DFT results

a single Ta adatom on Al(111) under 1.5% of biaxial tension was studied in DFT (PBEsol) (remark: not checked against measurements; the adatom is metastable, as it's lower once it enters or rearranges the surface), where its hopping diffusion barrier in the easiest direction equals 0.249 eV and its barrier for exchange with a surface atom equals 0.116 eV.

an isolated Mo adatom on Pt(111) under 1.5% biaxial compressive strain was studied in r2SCAN+rVV10 (remark: not checked against measurements; the program warned about an electronic state), where its hopping diffusion barrier in the easiest direction equals 0.202 eV.

one adsorbed Nb atom on an Mo(100) substrate was studied in RPBE (remark: the same calculation in r2SCAN+rVV10 missed its lab check on barriers), where its hopping diffusion barrier in the easiest direction equals 1.120 eV and its barrier for exchange with a surface atom equals 1.546 eV.

one adsorbed Hf atom on an Ru(10-10) substrate was studied in r2SCAN+rVV10 (remark: this method missed its lab check on barriers; the slab's magnetism may be an artefact), where its hopping diffusion barrier in the easiest direction equals 0.100 eV and its hopping diffusion barrier in the second easiest direction equals 1.397 eV.

one sodium atom adsorbed on a 1T-phase ZrS<sub>2</sub> monolayer was studied in r2SCAN+rVV10 (remark: this method missed its lab check on barriers; may depend on the cell and k-mesh), where its hopping diffusion barrier in the easiest direction equals 0.145 eV.

a single Mo adatom on Cu(111) with Mo in a quarter of its top layer was studied in DFT (PBEsol) (remark: not checked against measurements; a lower route may have been missed; functionals disagree on its spin; the added element's arrangement is assumed), where its hopping diffusion barrier in the easiest direction equals 0.725 eV.